At the SevenNet-l3i5 (machine-learned potential) level, ordered In1.5Ga0.5O3 in R3, rhombohedral shows an enthalpy of formation of -1.61 eV per atom.

At the SevenNet-l3i5 (machine-learned potential) level, Cd4Fe2Se3Te3 in Pm, monoclinic shows an enthalpy of formation of -0.30 eV per atom.

According to PET-OMAD-S (machine-learned potential), copper(I) tetrathiophosphate in Pmc21, orthorhombic has an enthalpy of formation of -0.22 eV per atom.

At the DFT (PBE) level, YIn3N4 in Cmmm shows a ρ_calc of 7.535 g/cm^3, an average nearest-neighbor distance ⟨dNN⟩ of 2.352 Å, a lattice parameter a of 6.704 Å, a unit-cell edge length b of 9.463 Å, a c of 3.400 Å and an In-site bond length averaged over the 6 nearest neighbours of 2.374 Å.

At the MACE-MPA-0 (machine-learned potential) level, HfSnP2Br2 in Pm (remark: doubtful: it includes the strain energy of another functional's geometry) shows an enthalpy of formation of -0.57 eV per atom.

At the DFT-LDA level, cubic strontium titanium trioxide in Pm-3m, cubic shows a theoretical energy band gap of 1.78 eV. Measurements on it find a band gap of 3.2 eV (298 K).

According to WC, CsLiTa2O6 in Amm2, orthorhombic has an effective mass of electrons of 0.60 m_0.

According to DFT (r2SCAN), TiWAl in P-6m2, hexagonal (at 5 GPa) has a total density of states (TDOS) at EF of 0.394 states/eV per atom and an average band velocity magnitude at EF of 5.465 10⁵ m/s.

At the PET-OMAD-S (machine-learned potential) level, AlCu in Pm-3m, cubic (with the lattice vectors of TiCu) shows an elastic modulus C11 of 68.76 GPa, an elastic modulus C12 of 85.87 GPa and an elastic modulus C44 of 37.98 GPa.

According to DFT (PBEsol), ordered W0.5Mo0.5 in Pmmm, orthorhombic (-3% (100) biaxial strain) has an atomic volume of 15.0 A^3/atom.

According to GFN1-xTB (tight binding), ordered WSe1.75Te0.25 in P3m1, trigonal (-1.5% (0001) biaxial strain) has an effective mass of electrons of 0.49 m_0.

According to DFT-LDA, carborundum in P-6m2, hexagonal has a frequency of the lowest Γ-point optical mode (negative values denote imaginary frequencies) of 71.56 cm^-1.